Computed values

With GW (G0W0@r²SCAN), we obtain for tetragonal YOBr (P4/nmm) a calculated bandgap energy of 6.69 eV. Calculations on monoclinic Ga2Se3 (ε_biax = +3% in the (010) plane) with DFT-LDA yield a ΔE vs. the undeformed cell of 11.28 meV per atom and a mean biaxial stress (tension positive) of 2.521 GPa. With MACE-MPA-0 (machine-learned potential), we obtain for triclinic AuPbAsO4 (P-1) (remark: doubtful: it relaxed to a cell whose proportions differ from the given one's by over 8%) a Voigt–Reuss–Hill shear modulus of 12.29 GPa, a Hill Young's modulus EH of 31.85 GPa, an isotropic Poisson ratio (VRH) of 0.296, a longitudinal sound velocity vl (polycrystalline) of 2.458 km/s, an isotropic aggregate VS of 1.322 km/s and an elastic Debye temperature θD of 166.7 K. Calculations on cubic MgZrIrGa (F-43m) with hybrid DFT (HSE06) yield a calculated bandgap energy of 1.45 eV. With DFT (PBEsol), we obtain for Ni6AlAs (P4/mmm) an elastic stiffness coefficient c33 of 298.5 GPa, an elastic stiffness coefficient c44 of 118.9 GPa, an isotropic Poisson ratio (VRH) of 0.306, a longitudinal sound velocity vl (polycrystalline) of 6.250 km/s, an isotropic aggregate VS of 3.307 km/s and an elastic Debye temperature θD of 495.6 K. Calculations on tetragonal ordered Mg0.5Cd0.5Se (P-4m2) (ε_biax = +1.5% in the (100) plane) with HISS yield a calculated bandgap energy of 2.59 eV. Calculations on CaZnSi (P4/nmm) with r²SCAN+D3(BJ) yield a formation energy of -0.47 eV/atom. With r²SCAN+rVV10, we obtain for trigonal Hf2TaSe2Te4 (P3m1) a near-Fermi-level density of states (DOS, window half-width ≈ 0.2 eV) of 0.372 states/eV per atom. With N12, we obtain for tetragonal LaLuScAu3 (I4/mmm) a calculated bandgap energy of 0.00 eV. With SevenNet-0 (machine-learned potential), we obtain for monoclinic ordered AlSb0.6As0.4 (Cm) (ε_biax = +0.75% in the (001) plane) a volume per atom of 27.4 A^3/atom. With DFT (r2SCAN), we obtain for tetragonal CdIn2Se4 (I4/m) a volume per atom of 29.6 A^3/atom. Calculations on CoPt8 (I4/mmm) (-0.75% biaxial strain in the (001) plane) with DFT (r2SCAN) yield an εzz (z normal to the (001) plane) of 0.959 %. Calculations on tetragonal ordered Mg0.8Cd0.2Te (I-4m2) with TPSS yield a formation energy of -0.82 eV/atom. With MACE-MPA-0 (machine-learned potential), we obtain for trigonal Hf2Ti2C (P-3m1) an elastic stiffness coefficient c44 of 33.13 GPa, an isotropic Poisson ratio (VRH) of 0.325, a longitudinal sound velocity vl (polycrystalline) of 4.474 km/s, an isotropic aggregate VS of 2.280 km/s and an elastic Debye temperature θD of 295.8 K. Calculations on tetragonal Rb2CaCl4 (I4/mmm) with B3LYP yield a calculated Eg^dir of 6.593 eV. Calculations on monoclinic ordered K0.5Na0.5TlI2 (P2/m) (+1.5% axial strain in the [100] direction) with revM11 yield a calculated Eg^dir of 7.667 eV.